| Formula | Symmetry | System | Functional | Remark | Result |
|---|---|---|---|---|---|
| Mg | Im-3m | r2SCAN structure | HSE06 + Boltzmann transport with a constant mean free path | not checked against measurements; the lattice has imaginary phonons at 295 K in one or more functionals | orbital magnetoresistance with the field perpendicular to the current (three-axis average, field × mean free path = 100 T nm) 1.2 %; orbital magnetoresistance with the field perpendicular to the current (three-axis average, field × mean free path = 1000 T nm) 36 %; longitudinal orbital magnetoresistance Δρ/ρ at Bℓ = 100 T nm, averaged over three axes 0.82 %; longitudinal orbital magnetoresistance Δρ/ρ at Bℓ = 1000 T nm, averaged over three axes 23 % |
| V_O near the a-HfO2/a-In2O3 interface | - | site in the amorphous In2O3 film, 0.3 Å off interface 2, bonds to 2 hafnium and 2 indium | HSE06 | one site in one model; one charge is only metastable; the defect moves or rebonds away from this site; not converged with the cell's size; a lower structure may be missing; this method missed its lab check | (+2/0) charge transition level above the a-In2O3 VBM 3.45 eV; EC − Et (+2/0, a-In2O3) -1.41 eV; (+2/0) charge transition level above the a-HfO2 VBM 3.45 eV; EC − Et (+2/0, a-HfO2) 2.10 eV |
| amorphous-phase InGaZnO4 | - | O atom (bonded to 1 In, 1 Ga and 2 Zn; 2.71 Å from the defect) at an O vacancy holding one H (charge -1; as H on metal; the missing O was bonded to 1 Ga and 2 Zn; nearest metals Ga at 1.8 Å, Zn at 2.1 Å, In at 2.5 Å, Zn at 3.0 Å and Zn at 3.4 Å) | LAK on r²SCAN geometries | such values missed their lab check; a learned potential made the glass; metals trap two of the electrons, and in HSE06 such forms are almost never as stable as charge +1; includes a lasting rearrangement of the glass | oxygen-17 quadrupolar coupling C_Q 1.90 MHz |
| gas-phase reaction Ru(CO)4 → Ru(CO)3 + CO | - | - | r²SCAN+rVV10//PBE0-D3(BJ) | not checked against measurements | ΔH_298K of reaction 186.3 kJ/mol |
| fluorinated monoclinic HfO2(-111) surface (18.3 F/nm²) | - | Si atom (bonded to N and 3 C) of intact adsorbed SiMe3(NMe2), coverage 0.76 × 10¹⁴ cm⁻² | HSE06 ΔSCF on r²SCAN+rVV10 geometries | its lab check passed, but had no case like this; the surface is metastable, as it has a lower form; a bond of the surface opens | Si 2p3/2 core ionization energy (relative to the vacuum level of the surface with no adsorbate, calibrated using one experimental peak) 108.19 eV |
| 2H⁺/2e⁻ reduction of [SnF2(OH)3(H2O)]⁻ to [SnF2(OH)]⁻ and 3 H2O in water | - | - | LC-ωPBE-D3(BJ)/SMD//B3LYP-D4 with no outer waters | the same calculation in ωB97M-V/SMD missed its lab check; the method's mean absolute error on like measurements is 0.44 V | standard reduction potential E° versus the standard hydrogen electrode 0.24 V |
| PtAl | P2_13 | freestanding 1.22-nm-thick (100)-oriented thin film, 10 atomic layers, both surfaces Al/Pt-terminated and cut 0.92 Å above the next Al/Pt plane, T = 300 K, transport along the higher-conductivity in-plane <100> direction, projected onto atomic spheres | r²SCAN | - | fraction of the ballistic conductance carried by layer 7 from the top (Al/Pt) 9.2 %; fraction of the ballistic conductance carried by layer 8 from the top (Al/Pt) 9.3 %; fraction of the ballistic conductance carried by layer 9 from the top (Al/Pt) 13.4 %; fraction of the ballistic conductance carried by layer 10 from the top (Al/Pt) 13.0 % |
| Ta3Br7 | Cmce | - | RPBE//rev-vdW-DF2 | not checked against measurements | formation energy per atom (from solid Ta and Br₂ gas) -0.84 eV atom⁻¹ |
| a-SiO2 with a surface OH coverage of 4.1 per nm² | - | H2O adsorbed on a full inhibitor layer of 1,2,4-triazole (bound by triazole + OH* → C2H2N3* + H2O; 3.4 per nm²), simulation cell cross-section 1.45 nm² | transition-state theory on HSE06-D3(BJ)//r²SCAN+rVV10 | r2SCAN+rVV10 missed its lab check on layers' densities and losses; one patch of a glass that a learned potential made; the slab has a lower form | activation energy for molecular desorption from the Arrhenius equation at 250 °C 0.48 eV; log10 k_des (k_des in s⁻¹) for desorption of the intact molecule at 150 °C 11.4; log10 k_des (k_des in s⁻¹) for desorption of the intact molecule at 250 °C 12.5 |
| Zn(CH3S)(H2O)4⁺ (aq) | - | trigonal bipyramidal, singlet, ligand bound by 1 thiol S; ligand, in any protonation state: methanethiolate | B3LYP-D4/C-PCM with 12 explicit outer waters | - | mean bond length from Zn to the ligand's thiol S 2.313 Å; d_avg(Zn–OH₂) 2.137 Å; no. of H-bonds donated to outer H₂O 8; number of H-bonds accepted from outer-shell waters 5 |
| free pair of neutral sodium and cobalt atoms | - | lowest state identified, atoms colliding head-on, vs. initial relative kinetic energy | scalar-relativistic MP2 | not checked against measurements | minimum internuclear distance at a collision energy of 1000 eV 0.4174 Å |
| single Ir adatom on Ru_1ML/Ir(111) (pseudomorphic) | - | - | r²SCAN+rVV10 | the program warned about an electronic state; the added element's arrangement is assumed | distance to the closest Ru atom at the energetically most favorable site 2.39 Å; height above the topmost atom of the clean surface at the most stable adsorption site 1.69 Å; Bader charge at the lowest-energy site -0.33 e; absolute Hirshfeld spin moment of the adatom at its most stable site 0.00 μ_B |